First-principles data

formula	symmetry	method	remark	electrical conductivity per relaxation time σ/τ of the undoped material in its most conductive direction at 300 K [×10¹⁸ per Ω m s]	electrical conductivity per relaxation time σ/τ of the undoped material in its most conductive direction at 600 K [×10¹⁸ per Ω m s]	electrical conductivity per relaxation time σ/τ of the undoped material in its most conductive direction at 900 K [×10¹⁸ per Ω m s]	second-highest principal conductivity over scattering time at 300 K without doping [×10¹⁸ per Ω m s]	second-highest principal conductivity over scattering time at 600 K without doping [×10¹⁸ per Ω m s]	second-highest principal conductivity over scattering time at 900 K without doping [×10¹⁸ per Ω m s]
barium tin oxide (Ba4Sn2O)	#11	r2SCAN + spin-orbit coupling	The undoped crystal's own electrons and holes change the coefficient by 10 μV/K or more up to 10²⁰ per cm³ at 300 K, up to 10²⁰ at 600 K and up to 10²⁰ at 900 K, and the second set's often at heavier doping and lower temperature too. Those values, of which some even have their sign reversed, hang on the overlap, and on giving electrons and holes the same relaxation time. r2SCAN can close a real gap. HSE06 gives these bands no gap	7.5	15	22	5.1	8.1	11